First-principles data

* migration of the N atom from a deeper site toward the Sc-terminated (010) surface of ScSi, axis convention c < a < b, Γ_N = 10.3 nm⁻² (6 atoms per cell), only the most weakly bound adatom moves, most stable site 2.15–4.3 Å deep → most stable site 0–2.15 Å deep: r2SCAN+rVV10 + harmonic transition-state theory on rescaled rev-vdW-DF2 geometries and vibrations (remark: not checked against measurements; a host atom moved far off its site) log₁₀(k/s⁻¹) at 200 °C -1.1, log₁₀(k/s⁻¹) at 300 °C 1.3, log₁₀(k/s⁻¹) at 400 °C 3.0